Formula; Space group; Case; Functional; Remark; Interstitial O–vacancy binding energy without zero-point correction (positive = attractive) [eV]; E_b(O–vacancy) for interstitial O (positive = bound, incl. r²SCAN ZPE) [eV]
NZr; Fm3̄m; oxygen trapped by the zirconium vacancy, O adjacent to 3 Zr and 4 N; RPBE on rescaled r2SCAN geometries; "not checked against measurements; a site further from the vacancy may bind it more"; 0.13; 0.15
MoP; P6̄m2; oxygen trapped by the molybdenum vacancy, O adjacent to 2 Mo and 4 P; PBEsol on rescaled r2SCAN geometries; not checked against measurements; 1.10; 1.12